Computed values

According to MACE-MPA-0 (machine-learned potential), CsCl-type PdLi has a formation enthalpy of -0.43 eV per atom.
At the PBE level, Sc2InN3 in Immm (uniaxial [010] strain of -3%) shows a distance from indium to the furthest atom in its first coordination sphere of 2.386 Å and a mean lateral strain ε_lat of 0.922 %.